Computed values

monoclinic Al3GaP3As (Pm) was studied in DFT (PBEsol), where its ΔEf equals -0.49 eV per atom.